Formula; Symmetry; Case; Method; Result
In2Mg3Ge3; Pnma; -; PBEsol; E_f -0.05 eV/atom
(112) BaAsF10B surface; Pnma; -; r²SCAN; E_surf 0.28 J/m2
antiperovskite ZnCo3N; -; -; r²SCAN; "crystallographic density Dx 8.27 g/cm^3; signed distance to the hull of all other phases (positive above) -24 meV per atom; cohesive energy per atom 4.14 eV/atom; Fermi-level density of states 0.50 per eV per atom"
(0001) Sn3Ca2O8 surface; R-3m; -; r2SCAN+rVV10; E_surf 1.00 J/m2
Cd2Ge2Sb3P; C2; -; r2SCANh; average volume per atom 28.8 Å^3/atom
BaGeO3; P212121; -; HSE06; average volume per atom 17.2 Å^3/atom
LiLa2FeO6; R-3; -; r2SCAN+U; magnetization M 0.00 μ_B/atom
InAg14Li; I4/mmm; -; r²SCAN; K0 94 GPa
(100) PdMgLiSb surface; F-43m; -; r2SCAN+rVV10; work function 4.00 eV
LaBa4O5; R-3m; -; r²SCAN; E_f -2.83 eV/atom
Ni2Ti4P3; Amm2; interstitial fluorine atom; r²SCAN; "binding energy (BE) of one additional F atom 1.06 eV; relaxation volume of one F interstitial 12.3 Å3; change in total magnetic moment of the cell on adding one F atom 0.00 Bohr magnetons"
Cu2MgSiSe4; Pmn21; -; an optimally tuned hybrid (PBE-based, with a spin-orbit correction); calculated energy difference ΔEg between the smallest direct and fundamental band gaps using the optimally tuned (OT) hybrid 0.00 eV